the Ca-Pt-Zn compound CaPtZn (space group #62) (face: (1 0 1)) was studied in r2SCAN, where its proportion of the equilibrium crystal habit covered by {101} faces equals 22 %.